DFT results

- bulk Janus 3R-MoSeS: HSE06 with spin–orbit coupling intrinsic carrier density at 900 K 4e+16 cm^-3
- tetragonal HfTi2Ni4Sb4 [I-42m, No. 121]: r2SCAN with spin–orbit coupling (remark: The undoped crystal's own electrons and holes change the coefficient by 10 μV/K or more up to 10¹⁸ per cm³ at 600 K and up to 10¹⁹ at 900 K, and the second set's often at heavier doping and lower temperature too. Those values, of which some even have their sign reversed, hang on the gap, and on giving electrons and holes the same relaxation time. HSE06 gives these bands a gap of 0.88 eV) intrinsic carrier density at 600 K 2.4e+17 cm^-3, intrinsic carrier density at 900 K 5.9e+18 cm^-3
- rhombohedral As2TeSe2 [R-3m, No. 166]: r2SCAN with spin–orbit coupling (remark: The undoped crystal's own electrons and holes change the coefficient by 10 μV/K or more up to 10¹⁹ per cm³ at 600 K and up to 10²⁰ at 900 K, and the second set's often at heavier doping and lower temperature too. Those values, of which some even have their sign reversed, hang on the gap, and on giving electrons and holes the same relaxation time. r2SCAN usually makes a gap too narrow. HSE06 gives these bands a gap of 0.52 eV) intrinsic carrier density at 300 K 3e+16 cm^-3, intrinsic carrier density at 600 K 2.4e+18 cm^-3, intrinsic carrier density at 900 K 1.6e+19 cm^-3
- rhombohedral ZnSnSbAs [R3m, No. 160]: r2SCAN with spin–orbit coupling (remark: The undoped crystal's own electrons and holes change the coefficient by 10 μV/K or more up to 10¹⁹ per cm³ at 300 K, up to 10²⁰ at 600 K and up to 10²⁰ at 900 K, and the second set's often at heavier doping and lower temperature too. Those values, of which some even have their sign reversed, hang on the overlap, and on giving electrons and holes the same relaxation time. r2SCAN can close a real gap. HSE06 gives these bands a gap of 0.24 eV) intrinsic carrier density at 300 K 4.1e+18 cm^-3, intrinsic carrier density at 600 K 1.5e+19 cm^-3, intrinsic carrier density at 900 K 3.2e+19 cm^-3
- monoclinic Sb2S3 [P2_1/m, No. 11]: r2SCAN with spin–orbit coupling (remark: The undoped crystal's own electrons and holes change the coefficient by 10 μV/K or more up to 10¹⁸ per cm³ at 900 K, and the second set's often at heavier doping and lower temperature too. Those values hang on the gap, and on giving electrons and holes the same relaxation time. r2SCAN usually makes a gap too narrow. HSE06 gives these bands a gap of 1.41 eV) intrinsic carrier density at 600 K 2.9e+15 cm^-3, intrinsic carrier density at 900 K 2.2e+17 cm^-3
- rhombohedral CdGa4As4S [R3m, No. 160]: HSE06 with spin–orbit coupling intrinsic carrier density at 600 K 7.8e+13 cm^-3, intrinsic carrier density at 900 K 7.3e+15 cm^-3
- monoclinic ordered SnTe0.2S0.8 [C2/m, No. 12]: HSE06 with spin–orbit coupling intrinsic carrier density at 300 K 2.2e+18 cm^-3, intrinsic carrier density at 600 K 8.8e+18 cm^-3, intrinsic carrier density at 900 K 2.1e+19 cm^-3
- orthorhombic SrPbO3: HSE06 with spin–orbit coupling intrinsic carrier density at 900 K 2.7e+16 cm^-3
- B2 TiRu: HSE06 with spin–orbit coupling intrinsic carrier density at 300 K 2.2e+21 cm^-3, intrinsic carrier density at 600 K 2.2e+21 cm^-3, intrinsic carrier density at 900 K 2.3e+21 cm^-3
- CaMgSn [Pnma]: HSE06 with spin–orbit coupling intrinsic carrier density at 300 K 4e+19 cm^-3, intrinsic carrier density at 600 K 6.4e+19 cm^-3, intrinsic carrier density at 900 K 1e+20 cm^-3
- rhombohedral ordered ZnSe0.75S0.25 [R3m, No. 160]: r2SCAN with spin–orbit coupling intrinsic carrier density at 900 K 3e+14 cm^-3
- orthorhombic Sr2Sn [Pnma, No. 62]: r2SCAN with spin–orbit coupling (remark: The undoped crystal's own electrons and holes change the coefficient by 10 μV/K or more up to 10¹⁸ per cm³ at 600 K and up to 10¹⁹ at 900 K, and the second set's often at heavier doping and lower temperature too. Those values, of which some even have their sign reversed, hang on the gap, and on giving electrons and holes the same relaxation time. r2SCAN usually makes a gap too narrow. HSE06 gives these bands a gap of 0.57 eV) intrinsic carrier density at 300 K 6.3e+14 cm^-3, intrinsic carrier density at 600 K 2.9e+17 cm^-3, intrinsic carrier density at 900 K 3.8e+18 cm^-3
- half-Heusler LiZnAs: r2SCAN with spin–orbit coupling intrinsic carrier density at 600 K 1.9e+14 cm^-3, intrinsic carrier density at 900 K 2e+16 cm^-3
- MgCd7Te8 [F-43m]: r2SCAN with spin–orbit coupling intrinsic carrier density at 600 K 1.8e+14 cm^-3, intrinsic carrier density at 900 K 1.5e+16 cm^-3
- rhombohedral ZrCl [R-3m, No. 166]: HSE06 with spin–orbit coupling intrinsic carrier density at 300 K 2.3e+20 cm^-3, intrinsic carrier density at 600 K 3e+20 cm^-3, intrinsic carrier density at 900 K 4e+20 cm^-3
- LiNbO3-type PbZnO3 [R3c]: HSE06 with spin–orbit coupling intrinsic carrier density at 900 K 8.7e+16 cm^-3